DFT results

We ran DFT-r2SCAN on the Ca-Y-Cu-Zn compound CaYCuZn (F4̄3m, No. 216) and found that its plasma frequency is 4.77 eV, its rms Fermi velocity is 5.58 ×10⁵ m/s and its resistivity times mean free path is 12.9 ×10⁻¹⁶ Ω m².

We ran DFT-r2SCAN on Ti3BiH (Pm-3m) and found that its plasma frequency is 2.46 eV, its rms Fermi velocity is 2.35 ×10⁵ m/s and its resistivity times mean free path is 20.2 ×10⁻¹⁶ Ω m².

We ran r2SCAN+U+rVV10 on potassium strontium copper chloride (KSr₃Cu₄Cl₁₂) (R32, No. 155) and found that its plasma frequency is 0.25 eV, its rms Fermi velocity is 0.29 ×10⁵ m/s, its resistivity times mean free path is 262 ×10⁻¹⁶ Ω m², its lowest plasma frequency is 0.17 eV, its highest plasma frequency is 0.28 eV and its resistivity times mean free path along best axis is 216 ×10⁻¹⁶ Ω m².

When the Ba-Ga-Bi compound Ba₂Ga₃Bi₂ (C2/m, No. 12) is calculated with r2SCAN+rVV10, the plasma frequency is 3.54 eV, the rms Fermi velocity is 6.87 ×10⁵ m/s, the resistivity times mean free path is 28.4 ×10⁻¹⁶ Ω m², the lowest plasma frequency is 1.79 eV, the highest plasma frequency is 4.20 eV and the resistivity times mean free path along best axis is 19.5 ×10⁻¹⁶ Ω m².

We ran DFT-r2SCAN on the Hf-Zr-Pt compound Hf₃ZrPt₂ (P4mm, No. 99) and found that its plasma frequency is 5.01 eV, its rms Fermi velocity is 6.35 ×10⁵ m/s, its resistivity times mean free path is 12.8 ×10⁻¹⁶ Ω m², its lowest plasma frequency is 4.47 eV, its highest plasma frequency is 5.26 eV and its resistivity times mean free path along best axis is 11.6 ×10⁻¹⁶ Ω m².

When La6NiIn2 (P-62m) is calculated with DFT-r2SCAN, the plasma frequency is 1.97 eV, the rms Fermi velocity is 2.50 ×10⁵ m/s, the resistivity times mean free path is 34.7 ×10⁻¹⁶ Ω m², the lowest plasma frequency is 1.25 eV, the highest plasma frequency is 2.92 eV and the resistivity times mean free path along best axis is 17.5 ×10⁻¹⁶ Ω m².

We ran DFT-r2SCAN on the Rh-Pd-Zn compound Rh₂PdZn₃ (Cmmm, No. 65) and found that its plasma frequency is 5.69 eV, its rms Fermi velocity is 6.56 ×10⁵ m/s, its resistivity times mean free path is 11.0 ×10⁻¹⁶ Ω m², its lowest plasma frequency is 5.46 eV, its highest plasma frequency is 5.81 eV and its resistivity times mean free path along best axis is 10.4 ×10⁻¹⁶ Ω m².

When TiMnRuGa (F-43m) is calculated with DFT-r2SCAN, the plasma frequency is 1.23 eV, the rms Fermi velocity is 1.45 ×10⁵ m/s and the resistivity times mean free path is 50.4 ×10⁻¹⁶ Ω m².

When La2Pt4Al3Si (P-4m2) is calculated with DFT-r2SCAN, the plasma frequency is 4.20 eV, the rms Fermi velocity is 4.97 ×10⁵ m/s, the resistivity times mean free path is 14.5 ×10⁻¹⁶ Ω m², the lowest plasma frequency is 2.10 eV, the highest plasma frequency is 4.92 eV and the resistivity times mean free path along best axis is 10.7 ×10⁻¹⁶ Ω m².

We ran DFT-r2SCAN on YZr2Pd9 (P4/mmm) and found that its plasma frequency is 3.57 eV, its rms Fermi velocity is 8.57 ×10⁵ m/s, its resistivity times mean free path is 34.2 ×10⁻¹⁶ Ω m², its lowest plasma frequency is 3.34 eV, its highest plasma frequency is 3.67 eV and its resistivity times mean free path along best axis is 31.5 ×10⁻¹⁶ Ω m².

When the Hf-Zr-Ni compound Hf₂Zr₃Ni₂ (C2/m, No. 12) is calculated with DFT-r2SCAN, the plasma frequency is 2.67 eV, the rms Fermi velocity is 2.36 ×10⁵ m/s, the resistivity times mean free path is 17.4 ×10⁻¹⁶ Ω m², the lowest plasma frequency is 2.38 eV, the highest plasma frequency is 2.98 eV and the resistivity times mean free path along best axis is 15.2 ×10⁻¹⁶ Ω m².

When Ba3Lu2OsO9 (P-3m1) is calculated with DFT-r2SCAN, the plasma frequency is 1.09 eV, the rms Fermi velocity is 1.28 ×10⁵ m/s, the resistivity times mean free path is 57.0 ×10⁻¹⁶ Ω m², the lowest plasma frequency is 0.67 eV, the highest plasma frequency is 1.25 eV and the resistivity times mean free path along best axis is 45.0 ×10⁻¹⁶ Ω m².